Simulation summary

Calculations on the Ag solute atom at the (111) surface of Rh (elemental rhodium) [Fm3̄m] (close-packed B step (triangular riser) of the non-reconstructed (332) vicinal face, 12.3 Å terrace width, Ag line density 1 per 8.0 Å of step) with r2SCAN+rVV10 on rescaled PBEsol geometries (remark: this method missed its lab check; run without spin, though the metal is nearly magnetic) yield a binding energy to the step (from its best terrace site to its best step site, positive if it gathers at steps) of 0.36 eV, a change in the step energy per length (on moving the Ag from the terrace to the step) of -44 meV/Å, a log10 of the ratio of its best step site's occupancy to its best terrace site's (dilute Boltzmann estimate at 25 °C) of 6.0, a log10 of the ratio of its best step site's occupancy to its best terrace site's (dilute Boltzmann estimate at 200 °C) of 3.8 and a log10 of the ratio of its best step site's occupancy to its best terrace site's (dilute Boltzmann estimate at 400 °C) of 2.7.